Computed values

## a Si vacancy near the interface of pseudomorphic Si on Si0.75Ge0.25(001), 2.0 Å into the Si from interface 1, at a site bonded to 4 Si
DFT-HSE06 results
remark: one site in one model; a nearby site is lower; a lower state of another sort isn't counted; this method missed its lab check; includes rebonding
vertical trap level above E_V of Si₀.₇₅Ge₀.₂₅, charge state -1 → -2: 1.04 eV
E_relax after vertical transition (-1 → -2): 0.28 eV
vertical trap level above E_V of Si₀.₇₅Ge₀.₂₅, charge state -2 → -1: 0.51 eV
E_relax after vertical transition (-2 → -1): 0.26 eV
mass-weighted displacement ΔQ between charge states -1 and -2: 7.0 amu^½ Å

## gallium zinc oxide (amorphous, 5 Ga per 1 Zn), Ga atom (bonded to 4 O; 3.99 Å from the defect) at an O vacancy holding one H (charge +1; as H on metal; the missing O was bonded to 3 Ga; nearest metals Ga at 1.6 Å, Ga at 1.9 Å, Ga at 3.0 Å, Ga at 3.2 Å and Ga at 3.6 Å)
DFT-r2SCAN results
remark: such values missed their lab check; a learned potential made the glass; includes a lasting rearrangement of the glass
⁷¹Ga quadrupole coupling constant (C_Q): 18.1 MHz
EFG asymmetry parameter η: 0.60

## C interstitial at the asymmetric Σ27 (1 4̄ 1)/(1̄1 4̄ 5) grain boundary in fcc Ir (35.4° misorientation), site ranked 105 of 148 by stability with a machine-learned interatomic potential (1 = most stable), 1.06 solute atoms/nm²
DFT-r2SCAN results
remark: not checked against measurements
energy of segregation from the most favorable bulk Ir site (negative for exothermic segregation): -0.58 eV

## Ni₃Si (trinickel silicide) [Pm3̄m], L12-ordered, fully relaxed [100] tensile test
DFT-r2SCAN results
remark: not checked against measurements; run without spin, though a magnetic state lies lower at the highest stress; approximate; only a few wavevectors were tested
critical true stress σ_c (phonon instability occurs first): 11.6 GPa
tensile engineering strain at first instability: 4.8 %

## short-circuited CoSi₂(001)/Hf₀.₅Zr₀.₅O₂(001)/CoSi₂(001) capacitor with a ferroelectric Pca2_1 film and Si-terminated electrodes, 8 cation planes thick, ordered alloy, fluorite-type CoSi2 strained to fit the film, abrupt single-domain model, polarization counted from cubic fluorite, with 1/2 F added for each outermost cation at its top interface, polarized away from the top interface
LDA on r²SCAN+rVV10 geometries results
remark: not checked against measurements; the electrode is strained by up to 5.1%; an electrode reconstructed
change in conduction band offset at the top electrode relative to the stoichiometric interface: -0.01 eV

## (0001) face of beta-Si₃N₄ bearing 6.0 NH₂ and 6.0 NH species per square nanometre, Ni atom (in C5H5Ni; bonded to 2 C, and to 3 N of the surface) of the adsorbed product of the step N-H* + NiCp2 → N-Ni(C5H5)* + CpH, adsorbate coverage of 0.67 per nm²
r²SCAN ΔSCF on r²SCAN+rVV10 geometries results
remark: not checked against measurements; the product may have lower forms; less sure, as electrons probably drifted into a level that the hole pulls down; functionals disagree widely; less sure for a transition metal in a compound
ΔE_B(Ni 2p3/2) relative to Ni bound to 4 C in Ni(CO)₄(g): -4.69 eV
Ni 2p3/2 final-state shift (screening part only) vs. Ni bonded to 4 C in Ni(CO)₄(g): -0.65 eV

## the reaction Ru(PhEt)(chd)(g) + 37/2 O2(g) → Ru(s) + 14 CO2(g) + 9 H2O(g), PhEt: ethylbenzene, chd: 1,3-cyclohexadiene
rev-vdW-DF2 results
remark: this method missed its lab check, putting depositions too far uphill
reaction energy without zero-point or thermal corrections: -76.82 eV
Δ_rG at 200 °C, p_i = 1 bar for every gas: -78.53 eV
Δ_rG at 300 °C, p_i = 1 bar for every gas: -78.98 eV
Δ_rG at 400 °C, p_i = 1 bar for every gas: -79.44 eV

## HfZrO₄ (HZO) [Pc], Ag substitutional on Hf, polar orthorhombic phase, Hf and Zr in alternate (001) planes, charge 0, spin 1/2, about C1 symmetry, nucleus: Zr with 7 O at 2.09 to 2.26 Å, 2.09 Å from the atom with the most spin
DD-PBE0 on HSE06 geometries results
remark: hardly checked against measurements for such a metal; the isotropic part is numerically unsure by about 3 MHz; the isotropic part lacks core polarization
isotropic ⁹¹Zr HFCC: 8.55 MHz

## otherwise hydrogen-terminated Si(110) surface, those unreacted Si-H bonds that were held in place (8 per cell) around the step AsH3(g) → AsH2* + H* (at two bonded surface atoms (bare Si and bare Si)), in-plane cell area of 1.3 nm²
finite-field PBEsol results
remark: not checked against measurements; the product may have lower forms; each bond is taken as a local mode
total infrared stretching intensity after the reaction step, polarised perpendicular to the surface: 49 km/mol

## tetragonal strontium titanium oxide [I4/mcm], Mg substitutional on Ti, N↑ − N↓ equivalent to 0 μB at q = 0 and 1 μB at q = -1, higher-lying local minimum at q = -1
HISS results
remark: one charge is never the lowest (negative U); depends on the cell's size; may include a distortion of the host itself; from an extrapolated curve; such values missed their lab check
Franck–Condon relaxation energy in charge state 0 after a vertical transition from charge state -1: 4.06 eV
Franck–Condon relaxation energy in charge state -1 after a vertical transition from charge state 0: 4.77 eV

## 4H-silicon carbide [P6₃mc], Ca substitutional on Si, 4H polytype, charge -2, on the Si site with 4 C at 1.88 to 1.89 Å, atom: Si with 4 C at 1.79 to 1.93 Å, 3.1 Å from the defect
HSE06 ΔSCF on r²SCAN geometries results
remark: such values missed their lab check; the frozen core may make Si's shifts 10 to 20% too large
silicon 2p core-electron binding energy minus its value at the same site in the defect-free lattice: -1.02 eV
Si 2p core-level shift with respect to the site-averaged pristine bulk value: -1.00 eV

## boron interstitial at the coincident-site interface joining B20 CoSi(001) to the N-terminated TiN(111) face, 1 solute per 1.15 nm², 6:15 surface unit cell match, twist angle 0°, TiN strain 1.5% and -2.4%
DFT-r2SCAN results
remark: this method missed its lab check; an idealized interface, with no sites tried inside the TiN; r2SCAN probably overstates its magnetism; may not be fully relaxed; the host has moments that may be an artifact; the interface was relaxed in a higher electronic state
ΔW_sep per solute atom (Rice-Wang), solute on the TiN fracture surface, negative for embrittlement: -1.22 eV
change in work of separation per unit area, solute on the TiN fracture surface: -0.17 J/m^2

## bare Rh(111), ordered monolayer of the phosphonic acid C18H39O3P (R-PO(OH)2 → RPO3H* + ½ H2, R = octadecyl)
r²SCAN+rVV10 on rev-vdW-DF2 geometries results
remark: not checked against measurements; a small difference, which magnifies errors
reaction energy per additional molecule as coverage goes from 3.22 to 4.02 nm⁻² (negative if favourable): -3.9 eV
reaction energy per additional molecule as coverage goes from 4.02 to 4.60 nm⁻² (negative if favourable): -2.9 eV

## monoclinic ZrO2 [P21/c], Cu on Zr's site, net spin 1 μB at charge 0 and 0 μB at charge -1
r²SCAN + one-dimensional multiphonon theory with HSE06 coupling results
remark: the spin is unsure; the host also self-traps holes; from an extrapolated curve; such values missed their lab check badly, and real capture can be far faster
direct MPE hole capture cross section at 300 K (initial charge -1): 1.7e-15 cm²

## initially clean α-MoO₃(010) after 1:2 replacement of oxygen by chlorine (3.1 O nm⁻² replaced), surface area of 1.29 nm² per cell
r²SCAN+rVV10 results
remark: a rebuilt layer, which a real surface needn't reach; the slab may be too thin
E_HOMO of the slab's top half (vs. vacuum level): -8.29 eV
local LUMO energy in the slab's upper half (vacuum level as zero): -6.11 eV

## amorphous InGaZnO₄ with an amorphous Al₂O₃ overlayer, In atom (bonded to 4 O at 2.12 to 2.16 Å and 1 S at 2.55 Å; bonded to the added S; 0.7 Å into the amorphous Al2O3 from the interface) at an O vacancy with added S (charge 0; 1.6 Å into the amorphous InGaZnO4 from the interface) in a stack
HSE06 ΔSCF results
remark: atoms' shifts narrowly missed their lab check; one small model of the interface; the band offset between the layers probably has the wrong sign
In 3d XPS peak shift toward higher binding energy from the average position inside the amorphous InGaZnO₄ before the defect is introduced: 0.11 eV